H/Si(100)-(2×1) at 1 ML coverage (one H on each dimerized Si), band of the symmetric Si-Cl stretch of Cl bonded to Si (mixed with the Si-Si stretch of Si bonded to C, two Cl and Si; one mode per cell) at the reacting site after the step Si-H* + Si(nPr)Cl3 → Si-Si(nPr)Cl2* + HCl, simulation cell of 1.2 nm²
functional: r²SCAN+rVV10
remark: the product may have lower forms
vibrational frequency in the harmonic approximation: 516 cm⁻¹
harmonic wavenumber ν̃ of the deuterated analogue (D instead of H): 489 cm⁻¹

pristine Ru(0001), reaction HexSH → C6H13S* + H* (by S-H scission; HexSH = hexanethiol), supercell area of 1.01 nm²
functional: r²SCAN+rVV10
d_TS(S–H) of the bond cleaved in the reaction: 1.43 Å
lower bound on ν_imag of the transition state: 85 cm⁻¹